HgGa4P4Se [R3m], Li on Hg's site by HSE06 hybrid DFT => transition level above valence band (0/-1) 0.05 eV, transition level below conduction band (0/-1) 1.58 eV
triclinic SrSi7P10 [P1, no. 1], P_Si, 1a site (0.67, 0.38, 0.17), most favorable growth conditions for the defect by r2SCAN with HSE06 band edges (remark: further charges may be stable) => formation energy with Fermi level at valence band top (charge +1) -0.11 eV, formation energy with Fermi level at valence band top (charge 0) 1.09 eV, formation energy with Fermi level at valence band top (charge -1) 2.20 eV
tetragonal Rb2TeI6, (100) surface, I-terminated, with I and Rb2TeI2 beneath by r2SCAN+rVV10 => tensile surface stress averaged over directions 0.1 N/m
monoclinic CuTh2P3O12 [C2/c, no. 15], (100) surface, terminated by a half layer of O, with P beneath by r2SCAN meta-GGA => outer atoms move out from slab middle (O) -0.84 Å